HSE06 predicts that a C dangling bond (backed by three Si) with added H near the interface of SiO2 on the polar faces of 4H-SiC (1.0 Å into the 4H-SiC from interface 2, the C face, (000-1), of 4H-SiC against SiO2) (remark: one site in one model; shallow levels aren't counted; a lower structure may be missing) has an energetically favoured defect charge q throughout the energy gap of 4H-SiC of 0.00 e.